Relaxed structures from a DFT study of the aqueous equilibrium [Au(C3H4N2)(OH)] + C3H3N2⁻ ⇌ [Au(C3H3N2)2]⁻ + H2O; ligand, in any protonation state: pyrazole

They can include metastable forms and fragments. Learned potentials proposed many of the starting structures.

A dissolved species (1 Au, 6 C, 6 H and 4 N atoms, charge -1, singlet), relaxed in B3LYP-D4 in a continuum of water:
17
pbc="F F F"
Au 0.074 0.072 0.048
C -2.687 2.619 1.722
C -3.259 1.438 2.235
C -2.426 0.43 1.753
N -1.442 1.001 1.013
N -1.596 2.349 0.989
H -3.018 3.651 1.852
H -4.143 1.331 2.861
H -2.469 -0.65 1.888
C 3.504 -1.82 -1.205
C 2.887 -1.801 -2.471
C 1.665 -1.174 -2.234
N 1.592 -0.856 -0.917
N 2.721 -1.25 -0.276
H 4.481 -2.221 -0.927
H 3.269 -2.184 -3.416
H 0.847 -0.935 -2.913

A dissolved species with 12 outer waters (1 Au, 6 C, 30 H, 4 N and 12 O atoms, charge -1, singlet), relaxed in B3LYP-D4 in a continuum of water:
53
pbc="F F F"
Au -0.83 0.165 -1.552
C -3.539 2.055 0.904
C -4.202 2.373 -0.293
C -3.408 1.785 -1.283
N -2.359 1.175 -0.692
N -2.431 1.337 0.654
H -3.805 2.313 1.93
H -5.126 2.93 -0.424
H -3.526 1.77 -2.365
C 2.737 -1.419 -2.857
C 1.938 -2.502 -3.268
C 0.639 -2.101 -2.948
N 0.693 -0.872 -2.382
N 1.978 -0.449 -2.327
H 3.818 -1.295 -2.922
H 2.251 -3.432 -3.738
H -0.312 -2.615 -3.078
O 2.691 -1.394 3.986
H 2.056 -1.411 3.225
H 2.145 -1.222 4.768
O 4.162 0.797 3.176
H 3.671 0.029 3.563
H 4.144 1.48 3.864
O 0.214 3.529 -1.165
H -0.205 2.808 -1.663
H 0.141 3.234 -0.217
O 1.153 -1.293 1.729
H 1.528 -0.427 1.429
H 0.183 -1.128 1.853
O -1.559 -1 1.944
H -1.745 -1.678 1.259
H -1.847 -0.142 1.536
O 2.722 1.958 -1.31
H 1.951 2.555 -1.372
H 2.425 1.089 -1.724
O -0.034 2.671 1.412
H -0.818 2.09 1.272
H 0.75 2.075 1.456
O -2.204 5.02 -0.936
H -1.342 4.562 -1.045
H -2.829 4.298 -0.753
O 2.227 1.136 1.229
H 2.541 1.442 0.34
H 2.99 1.141 1.852
O -1.755 -2.978 -0.102
H -0.779 -3.166 -0.109
H -1.896 -2.398 -0.868
O 0.945 -3.403 0.025
H 1.307 -3.194 -0.852
H 1.134 -2.607 0.586
O -3.191 -5.331 -0.38
H -2.661 -4.502 -0.31
H -2.734 -5.856 -1.054
